First-principles data

hybrid DFT (HSE06) run on rhombohedral TeO3 (space group R-3c, No. 167) finished: onset of the high-absorption region (α ≥ 10/μm) = 3.958 eV, 589 nm reflectivity = 12.55 %, index of refraction at 589 nm = 2.098, optical constant k at λ = 589 nm = 0.000, index of refraction at 193 nm = 1.833, optical constant k at λ = 193 nm = 0.751
DFT (PBEsol) run on Zn6Cd2SeTe7 (space group Pmm2) finished: onset of the high-absorption region (α ≥ 10/μm) = 2.191 eV, 589 nm reflectivity = 32.68 %, index of refraction at 589 nm = 3.631, index of refraction at 193 nm = 1.320
LAK run on Yb2O2Se (space group P-3m1) finished: onset of the high-absorption region (α ≥ 10/μm) = 4.635 eV, 589 nm reflectivity = 15.43 %, index of refraction at 589 nm = 2.294, optical constant k at λ = 589 nm = 0.000, index of refraction at 193 nm = 3.091, optical constant k at λ = 193 nm = 0.988
HSEsol run on triclinic AlIn5Ga6O18 (space group P1, No. 1) finished: onset of the high-absorption region (α ≥ 10/μm) = 4.712 eV, 589 nm reflectivity = 7.410 %, index of refraction at 589 nm = 1.748, optical constant k at λ = 589 nm = 0.000, index of refraction at 193 nm = 1.857, optical constant k at λ = 193 nm = 0.452
DFT (r2SCAN) run on rhombohedral Ga6AsP5 (space group R3, No. 146) finished: onset of the high-absorption region (α ≥ 10/μm) = 2.891 eV, 589 nm reflectivity = 31.21 %, index of refraction at 589 nm = 3.531, optical constant k at λ = 589 nm = 0.030, index of refraction at 193 nm = 1.530, optical constant k at λ = 193 nm = 3.005
DFT (PBEsol) run on tetragonal HfZr2TiSi4O16 (space group P-4m2, No. 115) finished: onset of the high-absorption region (α ≥ 10/μm) = 3.245 eV, 589 nm reflectivity = 14.86 %, index of refraction at 589 nm = 2.255, optical constant k at λ = 589 nm = 0.000, index of refraction at 193 nm = 2.397, optical constant k at λ = 193 nm = 0.704
GW (G0W0 from r2SCAN) run on tetragonal La2Bi2O4I3Br (space group I4mm, No. 107) finished: onset of the high-absorption region (α ≥ 10/μm) = 4.463 eV, 589 nm reflectivity = 15.96 %, index of refraction at 589 nm = 2.330, optical constant k at λ = 589 nm = 0.000, index of refraction at 193 nm = 2.852, optical constant k at λ = 193 nm = 1.711
TASK run on monoclinic BaIn2O4 (space group P2_1/m, No. 11) finished: onset of the high-absorption region (α ≥ 10/μm) = 4.826 eV, 589 nm reflectivity = 8.779 %, index of refraction at 589 nm = 1.842, optical constant k at λ = 589 nm = 0.000, index of refraction at 193 nm = 2.118, optical constant k at λ = 193 nm = 0.441